Calculated properties

- CrSi12As6 (space group R-3), (2-1-19) surface: r2SCAN WF 5.05 eV
- LiCdIn2 (space group P4/mmm), (111) surface: r2SCAN WF 3.94 eV
- Sn<sub>2</sub>Te<sub>3</sub>(0001) (space group R-3m): r2SCAN+rVV10 WF 4.94 eV
- TiMoB<sub>4</sub>(102) (space group Immm): r2SCAN WF 4.48 eV
- MgRh2PdBi2 (space group Cmmm), (001) surface: r2SCAN WF 4.22 eV
- TlNi<sub>4</sub>O<sub>8</sub>(100) (space group I4/m): r2SCAN WF 6.06 eV
- In2BiAs2 (space group P-6m2), (0001) surface: r2SCAN+rVV10 WF 4.23 eV
- Ti2Fe7Al2Si (space group Immm), (100) surface: r2SCAN WF 4.51 eV
- MgZrIrGa(11-21) (space group P-3): r2SCAN WF 3.25 eV
- Ca3AgSn3 (space group C2/m), (10-1) surface: r2SCAN WF 3.28 eV
- Ba<sub>4</sub>ScO<sub>4</sub>(112) (space group I4/m): PBEsol WF 2.29 eV
- OsTe<sub>3</sub>(101) (space group Pnnm): r2SCAN+rVV10 WF 4.67 eV
- BaPt<sub>3</sub>Zn<sub>2</sub>(041) (space group Cmmm): r2SCAN+rVV10 WF 3.43 eV
- CoNi2Si6 (space group Immm), (132) surface, no spin: r2SCAN WF 4.94 eV
- Ca<sub>3</sub>Rh<sub>5</sub>In(01-11) (space group P-3m1): r2SCAN WF 3.43 eV
- K<sub>4</sub>Zn<sub>2</sub>Sn<sub>12</sub>Ge<sub>9</sub>(101) (space group P4<sub>2</sub>/mmc): r2SCAN WF 3.88 eV
- HfMo<sub>2</sub>(331) (space group Fd-3m): r2SCAN WF 3.77 eV
- half-Heusler LuNiBi (space group F-43m), (110) surface, no spin: r2SCAN WF 3.66 eV
- LaInBiAs (space group P21/m), (100) surface: r2SCAN+rVV10 WF 3.61 eV
- FeNiBe2 (space group P4/mmm), (101) surface: r2SCAN WF 4.56 eV
- Nb<sub>19</sub>Ge<sub>5</sub>(116) (space group Pmmm): r2SCAN WF 3.81 eV
- CaCu<sub>2</sub>Ga(310) (space group Pna2<sub>1</sub>): r2SCAN WF 3.61 eV
- LiSrO (space group P4/nmm), (110) surface: r2SCAN WF 2.08 eV
- W<sub>2</sub>B(211) (space group I4/mcm): r2SCAN WF 4.80 eV